Computed values

Compound	Symmetry	Method	Density [g/cm³]	Energy above competing phases [meV/atom]	Cohesive energy [eV/atom]	States at Fermi level [per eV per atom]
MgMoO	No. 123	DFT-r2SCAN	6.40	230	5.15	0.28